DFT results

Co substituting for Al at the Σ3 (112)[1-10] symmetric tilt grain boundary in CsCl-type RuAl, 1.15 solute atoms per nm² | DFT-r2SCAN (remark: not checked against measurements) | segregation energy from the same sort of site in bulk RuAl (negative if bound) (most stable site) -0.18 eV